| Compound | System | Method | Remark | Result |
|---|---|---|---|---|
| silicon (001) (clean, 2x1 reconstruction) | band of the Si-H stretch of SiH bonded to two Si and Sn (one mode per cell) at the reacting site after the step SiH4(g) → SiH3* + H* (at the two atoms of one dimer (bare Si and bare Sn)), computational cell 2.4 nm² in area | DFT-PBEsol | the product may have lower forms | mean internuclear distance r of the bonds taking part in the stretch 1.507 Å |
| a-SiO$_{2}$ surface at a coverage of 4.1 OH/nm² | band of the Si-O stretch of O bonded to Hf and Si (mixed with the symmetric Hf-O stretch of O bonded to Hf and Si; motion of the slab's own bonds; the higher in wavenumber of 2 such; one mode per cell) at the reacting site before the step O-H* + (O)2HfCl2* → (O)3HfCl* + HCl (earlier: HfCl4 binds at O-H and loses Cl as HCl, then the grafted group loses Cl as HCl to another O-H), computational cell 1.5 nm² in area | r²SCAN+rVV10 | one small patch, and a learned potential made the glass | mean internuclear distance r of the bonds taking part in the stretch 1.597 Å; longitudinal Cartesian force constant between the bonded atoms 27.8 eV/Å²; proportion of the band due to the named motion 54 % |